Ta3N3SeS2 (space group Pmmn, No. 59)
functional: B3LYP
calculated smallest direct band-gap energy Eg,dir: 1.77 eV
calculated band gap with SOC: 1.78 eV
theoretical density: 4.45 g/cm^3
energy relative to competing phases: 6 meV atom⁻¹

OsSbTe (space group P21, No. 4)
functional: G0W0 from r2SCAN (with r2SCAN's spin-orbit coupling added)
calculated spin-orbit-corrected G0W0 minimum direct gap: 1.45 eV
smallest vertical gap minus band gap by single-shot GW including spin-orbit effects: 0.22 eV